{"compound": "polar orthorhombic (Pca21) Hf0.25Zr0.75O2 with Y on 6.25% of the cation sites and compensating vacancies on 1.56% of the O sites", "system": "zero stress, one Zr23Hf7Y2O63 SQS supercell, coherent switching path through the t-phase", "method": "DFT (LDA)", "remark": "not checked against measurements", "barrier height for polarization switching [meV per formula unit]": 31.1, "energy of the switched state relative to the initial state, with the dopant sites unchanged [meV per formula unit]": 13.1, "switched charge density along c divided by two (P_s) [μC/cm2]": 50.8}
{"compound": "La–Sc co-doped polar o-phase ZrO2 (Pca2_1) with La on 6.25% and Sc on 6.25% of cation sites, compensated by vacancies on 3.12% of O sites", "system": "unstressed, a single quasi-random Zr28La2Sc2O62 supercell, uniform P reversal in which polar and spacer layers trade places", "method": "DFT (LDA)", "remark": "not checked against measurements; a more distorted form of the stress-free polar phase is lower; includes an atom's hop to another site", "barrier height for polarization switching [meV per formula unit]": 10.0, "energy of the switched state relative to the initial state, with the dopant sites unchanged [meV per formula unit]": -2.9, "switched charge density along c divided by two (P_s) [μC/cm2]": 44.1}